DFT results

With DFT (PBEsol), we obtain for YHf₂N₃ (P-3m1) a shear modulus of 170 GPa and an elastic modulus of 413 GPa.
Calculations on LiAg₃O₄ (P2/m) with r2SCAN meta-GGA yield a shear modulus of 13 GPa and an elastic modulus of 39 GPa.
With r2SCAN meta-GGA, we obtain for Sc₆SiSe₅ (C2/m) a shear modulus of 51 GPa and an elastic modulus of 127 GPa.
Calculations on InZr₄N₅ (I4/m) with r2SCAN meta-GGA yield a shear modulus of 136 GPa and an elastic modulus of 343 GPa.
With r2SCAN+rVV10, we obtain for In₈As₇PS₃₂ (P-4) a shear modulus of 12 GPa and an elastic modulus of 32 GPa.
With r2SCAN meta-GGA, we obtain for Ta₃WNi₂N (P4mm) a shear modulus of 60 GPa and an elastic modulus of 168 GPa.
Calculations on ordered Hg₀.₅Zn₀.₅BeTe₂ (I-4) with r2SCAN+rVV10 yield a shear modulus of 28 GPa and an elastic modulus of 72 GPa.
With r2SCAN meta-GGA, we obtain for Nb₁₁MnSi₂₄ (C222) a shear modulus of 145 GPa and an elastic modulus of 342 GPa.
Calculations on Li₂ZnSnS₄ (Pmn2₁) with r2SCAN+rVV10 yield a shear modulus of 19 GPa and an elastic modulus of 51 GPa.
Calculations on Hf₂TaWC₄ (P6₃/mmc) with DFT (PBEsol) yield a shear modulus of 213 GPa and an elastic modulus of 519 GPa.
Calculations on Hf2PbB3 (P-6m2) with r2SCAN meta-GGA yield a shear modulus of 71 GPa and an elastic modulus of 174 GPa.
Calculations on LaAgOTe (P4/nmm) with r2SCAN meta-GGA yield a shear modulus of 33 GPa and an elastic modulus of 85 GPa.
With DFT-LDA, we obtain for Cu2NbSi (Cmcm) a shear modulus of 93 GPa and an elastic modulus of 243 GPa.
Calculations on andalusite (Al₂SiO₅) with r2SCAN meta-GGA yield a shear modulus of 98 GPa and an elastic modulus of 243 GPa. Experimentally, Al2SiO5 (Pnnm) has a shear modulus of 99.1 GPa (andalusite, 298 K, Voigt-Reuss-Hill average). Experimentally, Al2SiO5 (sillimanite, Pnma) has a Young's modulus of 235.9 GPa.
Calculations on MgMoN₂ (P-6m2) with r2SCAN meta-GGA yield a shear modulus of 197 GPa and an elastic modulus of 473 GPa.
Calculations on ordered ThCd₀.₅Zn₀.₅AsN (P2/m) with r2SCAN+rVV10 yield a shear modulus of 50 GPa and an elastic modulus of 129 GPa.